DFT results

With PBEsol, we obtain for chlorine at an interstitial site (Clᵢ) in GaN (gallium mononitride) (in the lowest-energy configuration along its migration path) (remark: a rival form or path lies close; not checked against measurements) a P_min (q = -1, EF at VBM), lowest principal value of the elastic dipole tensor Pij (P > 0 for expansion) of 15.7 eV, an intermediate principal value of the force dipole tensor (elastic dipole, positive for dilation of the crystal) in the -1 charge state, EF at the valence band top of 15.7 eV and a largest elastic dipole eigenvalue at charge -1, Fermi energy at the valence-band maximum (positive if the lattice expands) of 43.2 eV. With DD-r²SCAN, we obtain for a fluorine–carbon defect pair (Fᵢ–Cᵢ) in Si (elemental silicon) (energetically preferred configuration in each charge state) a P_min (q = -1, EF at VBM), lowest principal value of the elastic dipole tensor Pij (P > 0 for expansion) of -0.8 eV, an intermediate principal value of the force dipole tensor (elastic dipole, positive for dilation of the crystal) in the -1 charge state, EF at the valence band top of 7.1 eV and a largest elastic dipole eigenvalue at charge -1, Fermi energy at the valence-band maximum (positive if the lattice expands) of 19.6 eV. With DD-r²SCAN, we obtain for Y on C's site in C [Fd-3m] (in its lowest form at each charge) (remark: the spin is unsure) a P_min (q = +1, EF at VBM), lowest principal value of the elastic dipole tensor Pij (P > 0 for expansion) of 36.7 eV, an intermediate principal value of the force dipole tensor (elastic dipole, positive for dilation of the crystal) in the +1 charge state, EF at the valence band top of 49.6 eV and a largest elastic dipole eigenvalue at charge +1, Fermi energy at the valence-band maximum (positive if the lattice expands) of 63.1 eV. With r2SCAN, we obtain for a vacancy of Al next to interstitial H in θ-Al2O3 [C2/m] (in its lowest form at each charge) (remark: not checked against measurements) a P_min (q = -2, EF at VBM), lowest principal value of the elastic dipole tensor Pij (P > 0 for expansion) of -18.8 eV, an intermediate principal value of the force dipole tensor (elastic dipole, positive for dilation of the crystal) in the -2 charge state, EF at the valence band top of 1.9 eV and a largest elastic dipole eigenvalue at charge -2, Fermi energy at the valence-band maximum (positive if the lattice expands) of 10.0 eV. With DD-r²SCAN, we obtain for a copper–carbon defect pair (Cuᵢ–C_O) in baddeleyite-type hafnium(IV) oxide (energetically preferred configuration in each charge state) (remark: the supercell may bias an open shell's anisotropy; not checked against measurements) a lowest eigenvalue of the elastic dipole tensor in charge state 0 (positive for lattice expansion) of 10.1 eV, an intermediate principal elastic dipole component, charge 0 (sign convention: positive = expansive) of 12.7 eV and an elastic dipole tensor, max. principal value (q = 0, > 0 for expansion) of 21.4 eV. Calculations on a vacancy of O in monoclinic ZrO2 [P21/c] (in its lowest form at each charge) with DD-r²SCAN (remark: not checked against measurements) yield a lowest eigenvalue of the elastic dipole tensor in charge state 0 (positive for lattice expansion) of -2.3 eV, an intermediate principal elastic dipole component, charge 0 (sign convention: positive = expansive) of -0.3 eV and an elastic dipole tensor, max. principal value (q = 0, > 0 for expansion) of -0.1 eV. Calculations on a hydrogen–magnesium defect pair (Hᵢ–Mg_Ti) in anatase (titanium(IV) oxide) (energetically preferred configuration in each charge state) with r2SCAN (remark: not checked against measurements) yield a P_min (q = -1, EF at VBM), lowest principal value of the elastic dipole tensor Pij (P > 0 for expansion) of 2.9 eV, an intermediate principal value of the force dipole tensor (elastic dipole, positive for dilation of the crystal) in the -1 charge state, EF at the valence band top of 7.5 eV and a largest elastic dipole eigenvalue at charge -1, Fermi energy at the valence-band maximum (positive if the lattice expands) of 11.8 eV. Calculations on Mg on Pt's site next to a vacancy of Pt in Pt [Fm-3m] (in the lowest form on its migration path) with PBEsol (remark: a rival form or path lies close; this method missed its lab check) yield a lowest principal elastic dipole moment (positive sign: defect expands the lattice) of -12.9 eV, a median of the three elastic dipole tensor eigenvalues (positive when the crystal tends to expand) of -12.6 eV and a highest principal component of the elastic dipole tensor, P_max (positive for expansion of the host) of -12.6 eV. Calculations on oxygen substituting for nitrogen (O_N) in beta-trisilicon tetranitride (energetically preferred configuration in each charge state) with HSE06 (remark: a doubtful state; not checked against measurements) yield a P_min (q = -1, EF at VBM), lowest principal value of the elastic dipole tensor Pij (P > 0 for expansion) of -2.6 eV, an intermediate principal value of the force dipole tensor (elastic dipole, positive for dilation of the crystal) in the -1 charge state, EF at the valence band top of 1.0 eV and a largest elastic dipole eigenvalue at charge -1, Fermi energy at the valence-band maximum (positive if the lattice expands) of 9.7 eV. With HSE06, we obtain for cobalt substituting for gallium (Co_Ga) in β-gallium sesquioxide (energetically preferred configuration in each charge state) (remark: the supercell may bias an open shell's anisotropy; not checked against measurements) a P_min (q = +1, EF at VBM), lowest principal value of the elastic dipole tensor Pij (P > 0 for expansion) of -6.4 eV, an intermediate principal value of the force dipole tensor (elastic dipole, positive for dilation of the crystal) in the +1 charge state, EF at the valence band top of -5.3 eV and a largest elastic dipole eigenvalue at charge +1, Fermi energy at the valence-band maximum (positive if the lattice expands) of -5.1 eV. Calculations on yttrium substituting for lanthanum (Y_La) in hexagonal lanthanum sesquioxide (energetically preferred configuration in each charge state) with DD-r²SCAN (remark: not checked against measurements) yield a lowest eigenvalue of the elastic dipole tensor in charge state 0 (positive for lattice expansion) of -6.8 eV, an intermediate principal elastic dipole component, charge 0 (sign convention: positive = expansive) of -6.8 eV and an elastic dipole tensor, max. principal value (q = 0, > 0 for expansion) of -4.6 eV. With PBEsol, we obtain for Mo on Co's site in hcp Co [P63/mmc] (remark: the same calculation in RPBE missed its lab check) a lowest principal elastic dipole moment (positive sign: defect expands the lattice) of 3.5 eV, a median of the three elastic dipole tensor eigenvalues (positive when the crystal tends to expand) of 5.3 eV and a highest principal component of the elastic dipole tensor, P_max (positive for expansion of the host) of 5.3 eV. With DD-r²SCAN, we obtain for aluminum substituting for germanium (Al_Ge) in hexagonal germanium(IV) oxide (energetically preferred configuration in each charge state) (remark: the supercell may bias an open shell's anisotropy; not checked against measurements) a lowest eigenvalue of the elastic dipole tensor in charge state 0 (positive for lattice expansion) of -0.6 eV, an intermediate principal elastic dipole component, charge 0 (sign convention: positive = expansive) of 0.3 eV and an elastic dipole tensor, max. principal value (q = 0, > 0 for expansion) of 3.1 eV. With DD-r²SCAN, we obtain for an oxygen divacancy (V_O–V_O) in monoclinic ordered Hf₀.₅Zr₀.₅O₂ [Pc, monoclinic] (alloy with ordered site occupancies, energetically preferred defect structure taken separately for each charge) (remark: the pair may not be bound; not checked against measurements) a P_min (q = +4, EF at VBM), lowest principal value of the elastic dipole tensor Pij (P > 0 for expansion) of -6.7 eV, an intermediate principal value of the force dipole tensor (elastic dipole, positive for dilation of the crystal) in the +4 charge state, EF at the valence band top of -1.6 eV and a largest elastic dipole eigenvalue at charge +4, Fermi energy at the valence-band maximum (positive if the lattice expands) of 5.8 eV. Calculations on a vacancy on the indium sublattice (V_In) in bixbyite diindium trioxide (energetically preferred configuration in each charge state) with r2SCAN (remark: the supercell may bias an open shell's anisotropy; not checked against measurements) yield a lowest eigenvalue of the elastic dipole tensor in charge state 0 (positive for lattice expansion) of -3.4 eV, an intermediate principal elastic dipole component, charge 0 (sign convention: positive = expansive) of 3.8 eV and an elastic dipole tensor, max. principal value (q = 0, > 0 for expansion) of 6.0 eV. With r2SCAN, we obtain for carbon substituting for nitrogen (C_N) in AlN (aluminium nitride) (energetically preferred configuration in each charge state) (remark: not checked against measurements) a P_min (q = -1, EF at VBM), lowest principal value of the elastic dipole tensor Pij (P > 0 for expansion) of -0.9 eV, an intermediate principal value of the force dipole tensor (elastic dipole, positive for dilation of the crystal) in the -1 charge state, EF at the valence band top of 9.6 eV and a largest elastic dipole eigenvalue at charge -1, Fermi energy at the valence-band maximum (positive if the lattice expands) of 9.6 eV. Calculations on interstitial P in 3C-SiC [F-43m] (in the lowest form on its migration path) with HSE06 (remark: a rival form or path lies close; not checked against measurements) yield a P_min (q = +1, EF at VBM), lowest principal value of the elastic dipole tensor Pij (P > 0 for expansion) of 28.8 eV, an intermediate principal value of the force dipole tensor (elastic dipole, positive for dilation of the crystal) in the +1 charge state, EF at the valence band top of 31.3 eV and a largest elastic dipole eigenvalue at charge +1, Fermi energy at the valence-band maximum (positive if the lattice expands) of 46.5 eV. With HSE06, we obtain for a hydrogen–vacancy defect pair (Hᵢ–V_As) in CuAu-I ordered In₀.₅Ga₀.₅As (alloy with ordered site occupancies, energetically preferred defect structure taken separately for each charge) (remark: not checked against measurements) a P_min (q = +2, EF at VBM), lowest principal value of the elastic dipole tensor Pij (P > 0 for expansion) of -1.7 eV, an intermediate principal value of the force dipole tensor (elastic dipole, positive for dilation of the crystal) in the +2 charge state, EF at the valence band top of 1.4 eV and a largest elastic dipole eigenvalue at charge +2, Fermi energy at the valence-band maximum (positive if the lattice expands) of 11.3 eV. With DD-r²SCAN, we obtain for B on Mg's site in MgO [Fm-3m] (in its lowest form at each charge) (remark: not checked against measurements) a P_min (q = +1, EF at VBM), lowest principal value of the elastic dipole tensor Pij (P > 0 for expansion) of 1.1 eV, an intermediate principal value of the force dipole tensor (elastic dipole, positive for dilation of the crystal) in the +1 charge state, EF at the valence band top of 1.1 eV and a largest elastic dipole eigenvalue at charge +1, Fermi energy at the valence-band maximum (positive if the lattice expands) of 7.7 eV. With r2SCAN, we obtain for As on O's site in wurtzite ZnO [P63mc] (in its lowest form at each charge) (remark: not checked against measurements) a lowest eigenvalue of the elastic dipole tensor in charge state 0 (positive for lattice expansion) of 12.7 eV, an intermediate principal elastic dipole component, charge 0 (sign convention: positive = expansive) of 15.6 eV and an elastic dipole tensor, max. principal value (q = 0, > 0 for expansion) of 15.8 eV. Calculations on a vacancy on the boron sublattice (V_B) in cubic BN (boron nitride) [F4̄3m, cubic] (energetically preferred configuration in each charge state) with HSE06 (remark: not checked against measurements) yield a P_min (q = -1, EF at VBM), lowest principal value of the elastic dipole tensor Pij (P > 0 for expansion) of 1.2 eV, an intermediate principal value of the force dipole tensor (elastic dipole, positive for dilation of the crystal) in the -1 charge state, EF at the valence band top of 1.8 eV and a largest elastic dipole eigenvalue at charge -1, Fermi energy at the valence-band maximum (positive if the lattice expands) of 9.6 eV. With DD-r²SCAN, we obtain for a lithium–aluminum defect pair (Li_Zn–Al_Zn) in monoclinic InGaZnO₄ (indium gallium zinc oxide) [P2/m, monoclinic] (cation-ordered structure, lowest-energy configuration for each charge state) (remark: not checked against measurements) a lowest eigenvalue of the elastic dipole tensor in charge state 0 (positive for lattice expansion) of -10.5 eV, an intermediate principal elastic dipole component, charge 0 (sign convention: positive = expansive) of -9.1 eV and an elastic dipole tensor, max. principal value (q = 0, > 0 for expansion) of -8.1 eV. Calculations on an oxygen–arsenic defect pair (Oᵢ–As_Si) in alpha-quartz silicon(IV) oxide [P3₂21, trigonal] (energetically preferred configuration in each charge state) with DD-r²SCAN (remark: the supercell may bias an open shell's anisotropy; not checked against measurements) yield a lowest eigenvalue of the elastic dipole tensor in charge state 0 (positive for lattice expansion) of 2.4 eV, an intermediate principal elastic dipole component, charge 0 (sign convention: positive = expansive) of 3.3 eV and an elastic dipole tensor, max. principal value (q = 0, > 0 for expansion) of 4.3 eV. Calculations on cadmium substituting for tantalum (Cd_Ta) in theta-tantalum(III) nitride [P6̄m2, hexagonal] with r2SCAN (remark: not checked against measurements) yield a lowest principal elastic dipole moment (positive sign: defect expands the lattice) of 2.6 eV, a median of the three elastic dipole tensor eigenvalues (positive when the crystal tends to expand) of 10.8 eV and a highest principal component of the elastic dipole tensor, P_max (positive for expansion of the host) of 10.8 eV.